Task: estimate the HSE06 ΔSCF on r2SCAN geometries result for the metal atom (of those within 4 Å) whose 1s level changes most at interstitial H (charge +1) in amorphous In-Zn oxide (In:Zn = 1:1) (remark: not checked against measurements; a learned potential made the glass; without the cell's charged background, about 0.2 eV higher per unit of positive charge; some sites include a lasting rearrangement of the glass).
Answer: In 3d core-level shift (CLS) averaged over 14 In sites and referenced to the mean In binding energy in the defect-free film 0.23 eV, In 3d BE shift vs. the defect-free film's In mean (lowest of 14 In sites) -0.01 eV, shift in In 3d core-electron binding energy (ΔCEBE) from the In average of the film without defects, maximum of 14 indium sites 0.50 eV, avg. ΔBE(In 3d) (5 sites bonded to 5 O, vs. mean In BE of the defect-free film) 0.19 eV and avg. ΔBE(In 3d) (8 sites bonded to 6 O, vs. mean In BE of the defect-free film) 0.22 eV

Task: estimate the CCSD(T)//ωB97X-D3(BJ) result for the gas-phase ligand exchange Ni(CH2CHCH2)Cp + Ga(CH3)3 → Ni(CH3)Cp + Ga(CH2CHCH2)(CH3)2 (remark: not checked against measurements; a large T1 diagnostic).
Answer: molar reaction enthalpy Δ_rH at T = 298 K 168.4 kJ mol⁻¹

Q: What does rev-vdW-DF2//r2SCAN+rVV10 give for the etch step (*N)3Si(OH) + H2O(g) + H2O(g) → (*N)2Si(OH)2 + *NH + H2O(g) (H2O breaking the Si-N back bond, with a second H2O as the proton's relay) on a-Si3N4 surface at coverages of 4.3 nm⁻² for NH2 and 4.3 nm⁻² for NH (1.16 nm² slab cell, reaction at the Si with starting bonds of 1.65 Å to O and 1.73, 1.78 and 1.79 Å to N, of which the 1.78 Å one is cleaved) (remark: not checked against measurements; a better way to the gas may need less; its edge-sharing tetrahedra may be unusually reactive; one patch of a glass that a learned potential made; one site of one small amorphous model; the surface is metastable, as it has a lower form)?
A: The energy required to desorb the volatile reaction product is 0.50 eV.

Q: What does PBEsol on HSE06 geometries give for the Sb_Ge-V_Ge associate in diamond-cubic Ge (at the measured lattice, charge -2, spin 1/2, about Cs symmetry, nucleus: Ge with 4 Ge at 2.46 to 2.52 Å, 4.46 Å from the atom with the most spin, mean of 2 alike) (remark: probably depends on the cell's size)?
A: The atomic spin population (Voronoi partitioning) is 0.012 electrons.

Task: estimate the r2SCAN + Kubo-Greenwood on PBEsol geometries result for randomly placed Ni atoms on Mo sites in Mo (Im-3m) (12.0 per 100 lattice sites, atoms at rest, averaged over directions).
Answer: residual resistivity ρ_0 53.6 μΩ-cm and ρ_res/c (c = defect concentration) 4.5 μΩ cm per % of sites

Task: estimate the r2SCAN+rVV10 result for polar orthorhombic (Pca21) ZrO2 with Sn on 6.25% of the cation sites ((111) film at 0% biaxial strain, one quasi-random Zr30Sn2O64 cell, uniform polarization reversal with oxygen crossing the cation planes, through Pbcm).
Answer: average anion displacement during polarization switching, measured against the cations 0.713 Å and effective charge per anion over the polarisation reversal path -2.03 e

Q: What does optB88-vdW//rev-vdW-DF2 give for the reaction Ti(N(CH3)2)Cl* → TiCl* + N(CH3)2* on Si/Ti-terminated C54-TiSi2(131) (axes a < b < c) (remark: the same calculation in rev-vdW-DF2 missed its lab check; the saddle has no imaginary mode on a rigid slab)?
A: The activation barrier relative to the adsorbed reactant is 1.36 eV.

Q: What does DFT-r2SCAN give for an O atom (bonded to 3 In; 2.80 Å from the defect) at interstitial H (charge -1; as H on metal; nearest metals Ga at 1.6 Å, In at 2.0 Å, Zn at 3.0 Å, Ga at 3.1 Å and In at 3.5 Å) in a-InGaZnO (In:Ga:Zn = 2:3:1) (remark: such values missed their lab check; a learned potential made the glass; usually not the lowest form at this charge; includes a lasting rearrangement of the glass)?
A: The ¹⁷O quadrupolar coupling constant C_Q is 4.36 MHz and the η_Q is 0.31.

Task: estimate the DFT-r2SCAN result for antipolar Pbca-HfO2 with 6.25% of the host cations replaced by yttrium and 1.56% of the oxygen sites left vacant to compensate (polar-phase (001) in-plane lattice, ε_∥ = -1%, this phase in its lowest-energy epitaxial orientation, single quasirandom Hf30Y2O63 supercell) (remark: not checked against measurements).
Answer: computed electronic band gap (counting any defect levels) 4.49 eV

Task: estimate the DFT-r2SCAN result for the B_Ga-Ca_Ga associate in α-GaN (charge -1, Cs symmetry, local vibrational mode: the 8th highest of 8 found about its light atoms, in a phonon gap) (remark: its lab check passed, but had no case like this; the structure may be metastable in r2SCAN).
Answer: vibrational frequency in the harmonic approximation 447 cm⁻¹ and ω_harm (defect B: ¹¹B → ¹⁰B) 451 cm⁻¹

Task: estimate the LDA on PBEsol geometries result for F randomly substituted for Ru in Ru-Al compound Ru2Al3 (I4/mmm, #139) (concentration 15% on the ruthenium sublattice, 6.0 per 100 sites overall) (remark: many defects may have changed form on relaxing; not fully relaxed).
Answer: density of states at the Fermi level 0.28 states/(eV atom)

Q: What does r2SCAN+rVV10 give for an S atom (bonded to H and C, and to 2 Co of the surface) of intact adsorbed BuSH on bare Co(0001) (coverage 1.19 per nm²) (remark: at best metastable, as a reacted form is lower)?
A: The d(S–H) is 1.36 Å, the d(S–C) is 1.85 Å, the shortest S–Co bond length to the surface is 2.19 Å, the length of the longest bond from sulfur to surface cobalt is 2.23 Å and the height relative to the topmost heavy atom of the surface before adsorption is 1.9 Å.

Q: What does G₀W₀@r2SCAN + r2SCAN relaxation energies give for a N_i center in Aurivillius-phase SrBi2Ta2O9 (Cmc21) (remark: a lower state may be missing; the host's gap is unsure; not converged with the cell's size; not checked against measurements)?
A: The E(0/-1) - E_VBM is 2.27 eV.

Task: estimate the DFT-r2SCAN result for S diffusion along the coincidence interface of Cu(111) with bcc Ta(110) (matched at 14:10 surface cells, rotated by 10.2°, Ta strained by 3.1% and -2.7%) (remark: this method missed its lab check; an idealized interface).
Answer: solute segregation energy from the preferred site in bulk copper (negative for binding) -1.47 eV

Q: What does DD-r2SCAN give for the C_Al-V_O associate in sapphire (Al2O3) (total magnetic moment 0 μB for q = +3 and 1 μB for q = +2, metastable configuration at q = +3) (remark: one charge is never the lowest (negative U); the carrier changes its orbital on the way; such barriers missed their lab check, and real ones can be far lower)?
A: The Marcus activation energy for electron capture by the defect in charge state +3 is 1.09 eV, the classical thermal barrier for hole capture from the 1D configuration-coordinate model, starting charge state +2 is 0.42 eV and the Marcus barrier height for hole trapping at the defect with charge +2 is 0.28 eV.

Q: What does DFT-HSE06 give for Nb on Hf's site next to interstitial F in monoclinic HfO2 (P21/c) (in its lowest form at each charge) (remark: the supercell may bias an open shell's anisotropy; it may have changed its form; not checked against measurements)?
A: The ΔE_form (+2% biaxial strain, (001) plane, q = -1, E_F at VBM) is -28 meV.

Task: estimate the r2SCAN+rVV10 result for GeO2(110) (rutile, initially clean) + 2.8 HBr(ads) per nm² (surface unit cell of 1.07 nm²) (remark: sensitive to the slab's thickness).
Answer: E_HOMO of the slab's top half (vs. vacuum level) -7.79 eV and lowest unoccupied eigenvalue of the upper half of the slab, aligned to the vacuum level -4.96 eV

Q: What does ωB97X-D3(BJ) give for the reaction RuOF4 + (CH3)3CNH2 → RuO((CH3)3CNH)F3 + HF in the gas phase?
A: The length of the first reactant's ruthenium–fluorine bond undergoing reaction is 1.83 Å, the MBO of the reacting Ru–F bond in reactant 1 is 0.83, the Ru Hirshfeld charge (first reactant) is 1.00 e, the length of the reacting H–N bond in the second reactant is 1.02 Å and the Mayer's bond order for the reacting hydrogen-nitrogen bond in the second-listed reactant is 0.99.

Q: What does DFT-r2SCAN give for a Ga atom (with a share of the trapped electrons; neighbours O at 1.86, 1.94, 1.97 and 2.02 Å; nearest metal Ga at 2.60 Å; 1.61 Å from the defect) at an O vacancy (charge 0; the missing O was bonded to 3 Ga; nearest metals Ga at 1.4 Å, Ga at 1.6 Å, Ga at 2.0 Å, Ga at 2.8 Å and Zn at 3.1 Å) in a-GaZnO (Ga:Zn = 5:1) (remark: a learned potential made the glass)?
A: The change in s-orbital occupation in the atomic sphere relative to the same atom in the defect-free structure is 0.05.

Q: What does DD-RSH-CAM give for a Fe_Y center in rhombohedral YOF (remark: less sure for a partly filled d or f shell; a charge may not be stable; the host's gap may be too wide; this method missed its lab check)?
A: The E(+1/0) - E_VBM is 1.83 eV and the E_CBM - E(+1/0) is 6.69 eV.

Task: estimate the r2SCAN ΔSCF on r2SCAN+rVV10 geometries result for an N atom (in H3N2; bonded to H and N, and to Al of the surface) of the adsorbed product of the step N2H4 → NHNH2* + H* (N2H4 dissociates at a bond to H) on pristine AlN (10-10) facet (surface concentration Γ = 1.08 nm⁻²) (remark: not checked against measurements; the product may have lower forms).
Answer: N 1s binding energy shift relative to N bonded to 2 H and N in gas-phase N2H4 -2.39 eV, initial-state contribution to the N 1s core-level shift relative to N bonded to 2 H and N in gas-phase N2H4 -0.24 eV and ΔBE_final-state(N 1s) vs. N bonded to 2 H and N in N2H4(g) -2.15 eV

Q: What does ωB97M-V/SMD//B3LYP-D4 with 12 explicit outer waters give for the aqueous equilibrium [Cu(H2O)6]²⁺ + C6H6NO6³⁻ ⇌ [Cu(C6H6NO6)(H2O)2]⁻ + 4 H2O (ligand, in any protonation state: nitrilotriacetate) (remark: this method missed its lab check; the method's mean absolute error on like measurements is 2.5 log units)?
A: The log stability constant (log₁₀ K) at 25 °C is 20.4 and the standard Gibbs energy of reaction (Δ_rG°) at 25 °C is -116.6 kJ mol⁻¹.

Q: What does RPBE//r2SCAN+rVV10 give for the removal of one surface atom as IrI3(g) on I-covered Ir(100) at a coverage of 6.8 I atoms/nm², starting from the clean surface (surface unit cell of 1.18 nm²) (remark: not checked against measurements; an upper bound)?
A: The ΔE_removal at the most favorable site found, with any ligands drawn from the surface is 4.25 eV.

Task: estimate the r2SCAN+rVV10 result for zinc blende GaN with Li on 4.17% of the cation sites and Ti on 8.33% of the cation sites (stress-free, one quasi-random Ga42Ti4Li2N48 cell).
Answer: Bader charge of Ga (average) 1.65 e, Bader charge of Li (average) 0.87 e, Bader charge of Ti (average) 2.03 e and Bader charge of N (average) -1.65 e

Task: estimate the r2SCAN+rVV10 result for the reaction Si-N + HBr → Si-Br + H-N of one molecule with one Si-N bond in amorphous SiBCN with 8 at.% H (Si28B24N54C8H10 model) (at one 1.77 Å bond picked for a low transition state and for a low product, with the attacked Si bonded to 3 N and 1 C, and the leaving N to 1 H, 1 B and 1 Si at angles of 108° and 146° to the bond) (remark: this method missed its lab check on reaction energies; the glass is a bond-switching model; other bonds change too; this glass's gap and easiest reactions may be those of defects; the molecule splits at another bond first).
Answer: ΔE_r with respect to the isolated gas molecule and the empty glass host (exothermic if < 0) -1.32 eV

Task: estimate the harmonic transition-state theory on optB88-vdW//rev-vdW-DF2 result for the MoOBr2–O bond-breaking step MoO2Br2* → MoOBr2* + O* on Si-terminated t-MoSi2(112) with 4.0 N(CH3)2 nm⁻² preadsorbed (1.24 nm² surface supercell) (remark: the same calculation in rev-vdW-DF2 missed its lab check on clean surfaces' barriers; the surface itself rearranges; any barrier to entering the layer is left out; may be too fast, as any rise to the separated fragments isn't counted).
Answer: log10 of the reactive sticking probability at 300 °C, assuming no blocking by the layer 0.0

Task: estimate the r2SCAN-D4//ωB97X-D3(BJ) result for the reactant complex of the gas-phase protolysis Mo(CH3O)Cl3 + CH3OH → Mo(CH3O)2Cl2 + HCl (triplet) (remark: not checked against measurements).
Answer: ΔH(298 K) relative to separated reactants -86.3 kJ mol⁻¹

Task: estimate the PBEsol on HSE06 geometries result for the Zr_Y-O_i associate in cubic Y2O3 (charge 0, spin 1/2, on the Y site with 6 O at a mean 2.28 Å, about C1 symmetry, nucleus: Zr with 7 O at 2.12 to 2.25 Å, part of the defect, 2.12 Å from the atom with the most spin) (remark: this charge is never the stable one).
Answer: atomic spin population (Voronoi partitioning) -0.012 electrons

Task: estimate the RPBE//rev-vdW-DF2 result for the reaction Al(N(CH3)2)2F* → Al(N(CH3)2)F* + N(CH3)2* on Al/Ru-terminated RuAl(110).
Answer: activation barrier relative to the adsorbed reactant 0.72 eV and transition-state energy referenced to the vapour-phase reactant -0.47 eV

Task: estimate the optB88-vdW//rev-vdW-DF2 result for SiCl4* dissociating into SiCl3* and Cl* on Ni/Si-terminated NiSi (111) precovered with 1.9 1-dimethylamino-2-propoxide per square nanometre (1.54 nm² cell, dmap: 1-dimethylamino-2-propoxide) (remark: the same calculation in rev-vdW-DF2 missed its lab check on clean surfaces' barriers; the layer has a lower arrangement that the search missed; DFT didn't follow the whole path; the clean surface's cell may differ in width).
Answer: ΔΔE_TS (covered − clean, each vs. gas phase) -0.29 eV

Task: estimate the PBEsol with a finer k-mesh on r2SCAN+rVV10 geometries result for the Ta(111)/wz-Al0.86B0.14N(0001)/Ta(111) heterostructure under short-circuit conditions (d = 8 cation planes, chain-ordered alloy (zigzag chains of the minority cation), bcc Ta with in-plane lattice fixed to the film's, single domain) (remark: the same calculation in HSE06 missed its lab check; an electrode reconstructed; an interface reacted).
Answer: conduction-band offset from the electrode Fermi level (P away from the interface) 1.92 eV, n-type Schottky barrier with polarisation pointing towards the interface 1.58 eV, Schottky barrier for holes Φ_Bp (P away from the contact) 2.48 eV and p-type SBH (polarization into the interface) 2.82 eV

Q: What does r2SCAN ΔSCF on r2SCAN+rVV10 geometries give for a C atom (bonded to 3 F and C; one of 2 alike) of intact adsorbed hexafluoroacetylacetone (enol) on hydroxylated (0001) surface of hexagonal La2O3 with 10.0 OH groups per nm² (surface concentration Γ = 0.83 nm⁻²) (remark: its lab check passed, but had no case like this; one of several forms of this termination; the surface is metastable, as it has a lower form; a bond of the surface opens; a little less sure, as it converged slowly)?
A: The C 1s core ionization energy (relative to the vacuum level of the surface with no adsorbate, calibrated using one experimental peak) is 295.70 eV.